Calculated properties

| Crystal | Symmetry | System | Method | Remark | Result |
|---|---|---|---|---|---|
| Y3Cu2 | Cmmm | (100) surface, 6.6 Å film | MS0 | - | computed band gap 0.0 eV |
| SbGaSe$_2$Te | - | iodine atom occupying a selenium lattice site (I$_{\mathrm{Se}}$) (2-fold site) in a sheet, on 1 of 8 sublattice sites | LDA | doubtful: it includes the strain energy of another functional's geometry | substitution energy -0.3 eV |
| LaY$_5$Sb$_6$ (010) | No. 12 | 19.6-Å-thick slab | optPBE-vdW | - | work function 4.2 eV |
| VMo$_5$ (100) | No. 65 | 6.6-Å-thick slab | r2SCAN | - | surface energy 3.1 J/m² |
| Rh5Pd | P4/mmm | (110) surface, 7.6 Å film | optPBE-vdW | doubtful: it includes the strain energy of another functional's geometry | surface energy 2.3 J/m² |
| Pt4CuSn | C2/m | - | HSE06 | doubtful: it includes the strain energy of another functional's geometry | formation energy -0.3 eV per atom |
| YSeO$_3$F (001) | No. 14 | 10.6-Å-thick slab | SevenNet-0+D3(BJ) (machine-learned potential) | - | surface energy 0.6 J/m² |
| α-GeSe | - | niobium atom occupying a germanium lattice site (Nb$_{\mathrm{Ge}}$), 12.5% Nb-doped | LDA | doubtful | net spin moment of the cell 0.088 μB; largest spin moment on one atom 0.060 μB |
| NbW$_4$S$_5$Se$_5$ | - | sheet | HLE17 | doubtful | work function 6.9 eV |
| TeO$_3$ | - | sheet | PBEsol+D3(BJ) | - | ionization energy 9.2 eV |
| YFBr$_2$ | - | neutral missing fluorine atom (v$_{\mathrm{F}}$) in a sheet, 36 atoms per supercell | HSE06 | - | electron affinity 3.2 eV |
| ordered Ta$_{0.5}$Nb$_{0.5}$As$_{0.5}$P$_{0.5}$ | No. 8 | - | r2SCAN | - | density of states within about 0.4 eV of the Fermi level 0.200 states/eV per atom; energy of mixing from Nb2AsP and Ta2AsP in the Cm structure -1.085 meV/atom |
| AlBiS$_2$ | No. 12 | tin atom occupying an aluminum lattice site (Sn$_{\mathrm{Al}}$), on 1 of 8 sublattice sites | LDA | - | density of states within about 0.4 eV of the Fermi level 0.126 states/eV per atom |
| Ni$_4$Cu$_4$Zn (001) | No. 139 | 7.1-Å-thick slab | LDA | - | work function 5.1 eV |
| Heusler FeCo$_2$Ge | No. 225 | palladium atom occupying an iron lattice site (Pd$_{\mathrm{Fe}}$), on 1 of 8 sublattice sites | MACE-MPA-0 (machine-learned potential) | - | substitution energy 0.5 eV |
| Rh$_5$Ge$_2$Si (100) | No. 55 | 8.1-Å-thick slab | HSE06 | - | density of states within about 0.2 eV of the Fermi level 0.543 states/eV per atom |
| La3Pt9AlB2 | P-3m1 | Sr substituting for La (6-fold site), 1 in 6 | HSE06 | - | substitution energy 0.9 eV |
| ordered Zr$_{0.5}$Ti$_{0.5}$GeO$_4$ | No. 82 | - | HSE06 | - | computed band gap 4.4 eV |
| Mg$_{12}$PtIn$_3$ | No. 123 | neutral platinum self-interstitial (Pt$_{\mathrm{i}}$), 32 atoms per supercell | vdW-DF2 | - | density of states within about 0.4 eV of the Fermi level 0.399 states/eV per atom |
| TaNbN2 | P321 | F substituting for N (next to 2 Nb and 3 Ta), 1 in 18 | PET-MAD-S 1.6 (machine-learned potential) | - | substitution energy 0.8 eV |
| CaGa$_4$ (100) | No. 139 | 13.0-Å-thick slab | r2SCAN+D3(BJ)-ATM | - | density of states within about 0.2 eV of the Fermi level 0.273 states/eV per atom |
| SrReO3 | C2/m | (100) surface, 12.3 Å film | r2SCAN | - | surface energy 0.5 J/m² |
| ordered ZnGeAs$_{0.5}$Sb$_{1.5}$ | No. 5 | - | PBEsol | - | volume 27 Å³ per atom |
| Ti$_2$Ga$_5$ | No. 127 | neutral titanium on the gallium site (Ti$_{\mathrm{Ga}}$) (site 1 of 2), 42 atoms per supercell | r2SCAN | - | mean outward shift of the defect site's first shell of neighbours 0.041 Å; largest shift of a host atom 0.081 Å |